First-principles data

1. cubic Ga2NV3 in P4132, cubic, structure optimized with r2SCAN: LAK + Boltzmann transport with a constant relaxation time (remark: the same calculation in r2SCAN missed its lab check on Hall coefficients for a constant mean free path; a lower, magnetic state may exist; the mean Hall coefficient's sign depends on the scattering that is assumed) ordinary weak-field Hall coefficient at 295 K (negative if electron-like) -9.90 ×10⁻¹⁰ m³/C
2. surface-bound SiHCl2 on silicon-terminated tetragonal MoSi2(112): rev-vdW-DF2 (remark: some starts fell apart, so it may be short-lived) net Bader charge on the adsorbate -0.19 e, work function change on adsorption (one adsorbate per 1.24 nm²) 0.30 eV, highest harmonic wavenumber of the adsorbate 2145 cm-1
3. 4H-CSi in P63mc, hexagonal, Ag at an interstitial site, μ_tot(q = 0) = 1 μB, μ_tot(q = -1) = 0 μB, q = 0 in a metastable atomic configuration: DD-r2SCAN (remark: one charge is never the lowest (negative U); from an extrapolated curve; such barriers missed their lab check, and real ones can be far lower) classical capture barrier from the configuration-coordinate curves (hole capture at charge -1) 2.09 eV
4. elementary step cyclo[CH2CH2CH2CHCH]* → cyclo[CH2CH2CHCHCH]* + H* on the Mo(111) surface: r2SCAN+rVV10//rev-vdW-DF2 (remark: not checked against measurements) reaction energy (each species adsorbed separately) -0.29 eV
5. reaction W((CH3)3CN)2(CH3NCH2)(N(CH3)2)* → W((CH3)3CN)2(N(CH3)2)* + CH3NCH2* on Si-terminated tetragonal WSi2(112): harmonic transition-state theory on rev-vdW-DF2 (remark: this method missed its lab check on barriers; the surface itself rearranges; the barrier may be too low, as DFT didn't follow the whole path) log10 of the backward rate constant in s⁻¹ (300 °C, per site at unit coverages) 1.9
6. SiCl4 adsorbed on germanium (100)-(2×1) terminated with one H per dimer atom, molecularly adsorbed at 0.78 per nm²: RPBE-D3//r2SCAN+rVV10 (remark: not checked against measurements) adsorption energy (negative if bound) -0.32 eV
7. isolated HfO2(101) slab of 6 cation layers cleaved from the bulk polar orthorhombic Pmn21 phase, indexed on a 3.4 × 5.1 × 3.8 Å cell, 1×2 cell, with 1 × (O²⁻ added on the positive face and O²⁻ taken off on the negative face) per 52 Å² cell: r2SCAN+rVV10 (remark: not checked against measurements; it may have no barrier to the lower form; only metastable) effective coordination number in cation layer 1 (counted from the polarization's positive face) 5.0, effective coordination number in cation layer 2 (counted from the polarization's positive face) 6.6, effective coordination number in cation layer 3 (counted from the polarization's positive face) 6.7, effective coordination number in cation layer 4 (counted from the polarization's positive face) 6.6, effective coordination number in cation layer 5 (counted from the polarization's positive face) 6.5, effective coordination number in cation layer 6 (counted from the polarization's positive face) 4.9
8. formation of [SbCl(OH)2] and H2O from [Sb(OH)3], Cl⁻ and H⁺ in aqueous solution: ωB97M-V/SMD//B3LYP-D4 with 12 explicit outer waters plus a DLPNO-CCSD(T) correction found without them (remark: not checked against measurements, and ωB97M-V/SMD's mean absolute error on binding constants is 1.8 log units) log10 of the equilibrium constant at 25 °C 0.4
9. tetragonal (P42/nmc) phase of ZrO2 doped with Ba on 6.25% of cation sites, with 3.12% of the O sites vacant for charge compensation, lattice-matched to the polar phase's (111) plane under 0% biaxial strain, own minimum-energy orientation, cation disorder from a single Zr30Ba2O62 SQS: r2SCAN+rVV10 (remark: this method missed its lab check; the tetragonal cell is distorted, and is tetragonal only on average) mean static permittivity (at fixed strain) 34.2, static permittivity normal to the film (at fixed strain, with its fourfold axis at about 55° to the film's normal) 29.3, lowest principal static permittivity (at fixed strain) 25.2, middle principal static permittivity (at fixed strain) 31.9, highest principal static permittivity (at fixed strain) 45.5
10. dehydrated amorphous SiO2 with strained, exposed Si sites and 1.4 free OH/nm², I atom (in HI2Si; bonded to Si; one of 2 alike) of reacted SiH2I2 (split into HI2Si (on O) and H (on Si)), adsorbate coverage of 0.69 per nm²: HSE06 ΔSCF on r2SCAN+rVV10 geometries (remark: its lab check passed, but had no case like this; one small patch, and a learned potential made the glass; the surface is metastable, as it has a lower form; other products may be lower) core-level I 3d5/2 binding energy (from the vacuum level of the adsorbate-free surface, calibrated to one measured line) 625.99 eV
11. clean CoSi2(111) surface with Si–Co–Si trilayer termination, N atom (bonded to 2 C and Ta; N-C 1.45 to 1.46 Å, N-Ta 1.98 Å) of intact adsorbed Ta(NMe2)5, adsorbate coverage of 0.91 per nm²: r2SCAN on r2SCAN+rVV10 geometries (remark: at best metastable, as a reacted form is lower) Bader charge of N (ground state) -1.25 e
12. clean (110) facet of W, reaction [C4H3N]H* + HfCp(NMe2)3 → [C4H3N]Hf(C5H5)(NMe2)2* + HNMe2 (HfCp(NMe2)3 = (cyclopentadienyl)tris(dimethylamido)hafnium) at a full inhibitor layer of pyrrole (bound by pyrrole → C4H4N* + ½ H2; 4.7 per nm²), slab cell with a surface area of 1.48 nm²: r2SCAN+rVV10 (remark: not checked against measurements; an unconfirmed saddle) transition-state energy (relative to the separated reactants) 0.57 eV, activation barrier (from the adsorbed state) 1.63 eV
13. hydrogen interstitial close to the amorphous Al2O3/amorphous In3GaZn2O8 interface, distance to interface 2 = 3.3 Å, in a-In3GaZn2O8, CN(O) = 1 at q = +1, CN(In) = 1 and CN(Zn) = 1 at q = -1, EF - E_VBM(a-In3GaZn2O8) = 0, μ referenced to H2 molecules: DFT-HSE06 (remark: one site in one model; not checked against measurements) formation energy (charge +1) -2.62 eV, formation energy (charge -1) 2.85 eV
14. single Ru adatom on diamond(111), with one H on each top C atom: r2SCAN+rVV10 (remark: it has partly or wholly broken a bond of the surface) distance to the nearest H atom (at its lowest site) 1.59 Å, height above the clean surface's outermost atom (at its lowest site) 0.91 Å, Bader charge (at its lowest site) 0.39 e, magnitude of its Hirshfeld spin moment (at its lowest site) 1.87 μB
15. MgO, B at an interstitial site: DFT-HSE06 (remark: a lower state may be missing; this method missed its lab check) highest stable charge 3 e, lowest stable charge -1 e
16. reaction AlH3(N(CH3)3)* → AlH3* + N(CH3)3* on Al-terminated θ-CuAl2(001) precovered with 2.2 acac per nm², 1.83 nm² cell, acac: acetylacetonate: optB88-vdW//rev-vdW-DF2 (remark: the same calculation in rev-vdW-DF2 missed its lab check on clean surfaces' barriers; the surface itself rearranges; the layer rearranges into a higher form than its reference, and a lower one may exist; the layer has a lower arrangement that the search missed; only an estimate, as no saddle converged) activation barrier from the adsorbed reactant 1.07 eV
17. CO adsorbed on the Si-terminated NiSi2(111) surface: r2SCAN+rVV10//rev-vdW-DF2 (remark: the same calculation in rev-vdW-DF2 missed its lab check on binding energies) harmonic free energy of adsorption at 10 Pa (200 °C) 0.79 eV, harmonic free energy of adsorption at 10 Pa (300 °C) 1.01 eV, harmonic free energy of adsorption at 10 Pa (400 °C) 1.23 eV
18. wurtzite AlN with 25% Sc on the cation sublattice, (0001) film, -2% biaxial strain, one Al36Sc12N48 SQS, single-domain: DFT-r2SCAN (remark: not checked against measurements) piezoelectric constant d33,f of a clamped film (along its normal) 5.25 pm/V
19. gas-phase dissociation CoCp(CO) → CoCp + CO: CCSD(T)//ωB97X-D3(BJ) (remark: not checked against measurements; some of this molecule's thresholds have a large triples correction) bond dissociation energy at 0 K 2.03 eV
20. gas-phase dissociative ionization e⁻ + IrCp(NH3) → IrCp⁺ + NH3 + 2 e⁻: PBE0-D3(BJ)//ωB97X-D3(BJ) (remark: not checked against measurements) thermochemical threshold energy at 0 K 8.05 eV
21. gas-phase reaction Hf(CH3O)3Cp + SiH3NHSiH3 → Hf(N(SiH3)2)(CH3O)3 + CpH, second reactant: a molecular model of an imide bridge; surface modeled: silicon nitride: PW6B95-D3(BJ)//ωB97X-D3(BJ) (remark: not checked against measurements) reaction enthalpy at 298 K 52.1 kJ/mol
22. gaseous 2,2,6,6-tetramethyl-3,5-heptanedione (enol) (Hthd), C atom (bonded to 4 C; C-C 1.51 to 1.54 Å), isolated molecule: PBEsol ΔSCF on r2SCAN+rVV10 geometries core-level C 1s binding energy (from the vacuum level, calibrated to one measured line) 291.10 eV, core-level C 1s binding-energy shift (relative to C bonded to 4 H in gaseous CH4) 0.26 eV
23. B at a subsurface interstitial site of Al(111), energetically most favourable site up to 2.15 Å into the slab, at 2.0 B atoms per square nanometre: rev-vdW-DF2 (remark: this method missed its lab check on pure metals) absorption energy (B taken from gaseous BH3 minus 3/2 H2, negative if exothermic) -0.01 eV
24. β-Si3N4(0001) with NH2 and NH coverages of 6.0 and 6.0 nm⁻², band of the scissor of NH2 bonded to Si (2 modes per cell) at the reacting site before the step N-H* + SiH3(NiPr2) → N-SiH3* + HNiPr2, A_cell = 1.5 nm²: DFT-PBEsol (remark: not checked against measurements) infrared intensity (per cell, field normal to the surface) 58 km/mol
25. gas-phase reaction Mo(CO)5 + HOSiH2OSiH2OH → MoH(OSiH2OSiH2OH)(CO)5, second reactant: a molecular model of a pair of neighbouring silanols; surface modeled: silica: ωB97X-D3(BJ) (remark: the product's new H bridges the metal and a ligand's carbon) H-O distance (broken bond, in the product) 2.59 Å, H-O Mayer bond order (broken bond, in the product) 0.00, Mo-H distance (new bond in the product) 1.79 Å, Mo-H Mayer bond order (new bond in the product) 0.50, Mo-O distance (new bond in the product) 2.07 Å, Mo-O Mayer bond order (new bond in the product) 0.61
26. monoclinic ordered Sc0.125Al0.875N in Cm, monoclinic, Hf substituting for Al, ordered compound, not a random alloy, Wyckoff site 2a, 4 × N at d_avg = 1.91 Å, Δμi = 0 for every element i (relative to the pure element): rev-vdW-DF2 with HSE06 band edges (remark: not checked against measurements) formation energy with Fermi level in mid gap 0.33 eV, most stable charge with Fermi level in mid gap 1 e
27. gaseous GeF(OH)2, name: fluorodihydroxogermanium: CCSD(T)//ωB97X-D3(BJ) (remark: not checked against measurements) vertical ionization energy 9.61 eV, adiabatic ionization energy 8.34 eV, vertical electron affinity 2.03 eV, adiabatic electron affinity 2.90 eV, anion vertical detachment energy 3.79 eV
28. La-substituted wurtzite AlN (8.33% of all cation sites) with neighboring c-plane cation layers filled one by one, fully relaxed Al44La4N48 supercell, single-domain: r2SCAN+rVV10 clamped-ion piezoelectric constant e33 -0.51 C/m², internal-strain part of the piezoelectric constant e33 2.10 C/m², clamped-ion elastic constant C33 429 GPa
29. Ag on Te's site in free-standing monolayer 2H-MoTe2: r2SCAN+rVV10 (remark: not checked against measurements) formation energy when neutral (from fcc Ag and solid Te) 2.72 eV
30. NiBi2 in C2/m, r2SCAN structure, axes b < c < a: r2SCAN+SOC + Boltzmann transport with a constant mean free path (remark: the same calculation in r2SCAN missed its lab check; the mean Hall coefficient's sign depends on the scattering that is assumed) ordinary weak-field Hall coefficient at 295 K (negative if electron-like) (averaged over directions) -3.89 ×10⁻¹⁰ m³/C
31. SiCl2CH2CHCH2* → SiClCH2CHCH2* + Cl* step on the Ni-terminated δ-Ni2Si(100) slab (axes b < a < c): rev-vdW-DF2 (remark: not checked against measurements) reaction energy (each species adsorbed separately) 0.02 eV
32. gas-phase bond cleavage in CoOF2⁻ yielding CoF2 + O⁻: ωB97M-V//ωB97X-D3(BJ) (remark: not checked against measurements; unsure, as CCSD(T) disagrees) dissociation energy at 0 K 4.38 eV